First-principles data

According to HSE06, barium incorporated on the hafnium sublattice complexed with tin incorporated on the hafnium sublattice in baddeleyite-type HfO2 (minimum-energy configuration at every charge state) (remark: not checked against measurements) has a lowest principal value of the elastic dipole (positive if it expands the crystal) (charge -2, Fermi level at the valence band top) of 19.2 eV, a middle principal value of the elastic dipole (positive if it expands the crystal) (charge -2, Fermi level at the valence band top) of 25.1 eV and a highest principal value of the elastic dipole (positive if it expands the crystal) (charge -2, Fermi level at the valence band top) of 43.6 eV.
At the r2SCAN level, lithium incorporated on the gallium sublattice complexed with silicon incorporated on the gallium sublattice in β-Ga2O3 (space group C2/m) (minimum-energy configuration at every charge state) (remark: the supercell may bias an open shell's anisotropy; not checked against measurements) shows a lowest principal value of the elastic dipole (positive if it expands the crystal) (charge 0) of -7.4 eV, a middle principal value of the elastic dipole (positive if it expands the crystal) (charge 0) of -4.2 eV and a highest principal value of the elastic dipole (positive if it expands the crystal) (charge 0) of -1.7 eV.
At the HSE06 level, fluorine incorporated on the carbon sublattice complexed with vanadium incorporated on the silicon sublattice in 4H-SiC (minimum-energy configuration at every charge state) (remark: not checked against measurements) shows a lowest principal value of the elastic dipole (positive if it expands the crystal) (charge +2, Fermi level at the valence band top) of 4.6 eV, a middle principal value of the elastic dipole (positive if it expands the crystal) (charge +2, Fermi level at the valence band top) of 15.1 eV and a highest principal value of the elastic dipole (positive if it expands the crystal) (charge +2, Fermi level at the valence band top) of 15.5 eV.
At the HSE06 level, boron incorporated on the gallium sublattice complexed with a beryllium interstitial defect in GaN (minimum-energy configuration at every charge state) (remark: not checked against measurements) shows a lowest principal value of the elastic dipole (positive if it expands the crystal) (charge 0) of -6.2 eV, a middle principal value of the elastic dipole (positive if it expands the crystal) (charge 0) of -6.0 eV and a highest principal value of the elastic dipole (positive if it expands the crystal) (charge 0) of 24.6 eV.
According to HSE06, N on P's site next to Si on Ga's site in zinc-blende GaP (space group F-43m) (in its lowest form at each charge) (remark: the pair may not be bound; not checked against measurements) has a lowest principal value of the elastic dipole (positive if it expands the crystal) (charge +1, Fermi level at the valence band top) of -15.5 eV, a middle principal value of the elastic dipole (positive if it expands the crystal) (charge +1, Fermi level at the valence band top) of -13.7 eV and a highest principal value of the elastic dipole (positive if it expands the crystal) (charge +1, Fermi level at the valence band top) of -13.7 eV.
According to r2SCAN, scandium incorporated on the aluminum sublattice complexed with a nitrogen self-interstitial in AlN (minimum-energy configuration at every charge state) (remark: not checked against measurements) has a lowest principal value of the elastic dipole (positive if it expands the crystal) (charge +1, Fermi level at the valence band top) of 19.8 eV, a middle principal value of the elastic dipole (positive if it expands the crystal) (charge +1, Fermi level at the valence band top) of 19.9 eV and a highest principal value of the elastic dipole (positive if it expands the crystal) (charge +1, Fermi level at the valence band top) of 30.8 eV.
According to HSE06, boron incorporated on the silicon sublattice complexed with nitrogen on the oxygen site in sinoite (Si2N2O) (minimum-energy configuration at every charge state) (remark: the supercell may bias an open shell's anisotropy; not checked against measurements) has a lowest principal value of the elastic dipole (positive if it expands the crystal) (charge +1, Fermi level at the valence band top) of -5.6 eV, a middle principal value of the elastic dipole (positive if it expands the crystal) (charge +1, Fermi level at the valence band top) of -1.5 eV and a highest principal value of the elastic dipole (positive if it expands the crystal) (charge +1, Fermi level at the valence band top) of 0.9 eV.